Calculated properties

compound; system; functional; remark; core-level Cl 2p3/2 binding-energy shift (relative to Cl bonded to Mo in gaseous MoOCl4) [eV]; final-state (screening) part of the Cl 2p3/2 shift (relative to Cl bonded to Mo in gaseous MoOCl4) [eV]
α-cristobalite SiO2(101) with 4.9 single silanols per nm²; "Cl atom (in Cl3MoO; bonded to Mo; one of 3 alike) of the adsorbed product of the step O-H* + MoOCl4 → O-MoOCl3* + HCl, coverage 0.61 per nm²"; r2SCAN ΔSCF on r2SCAN+rVV10 geometries; "not checked against measurements; the product may have lower forms; less sure, as electrons probably drifted into a level that the hole pulls down"; -0.54; -0.55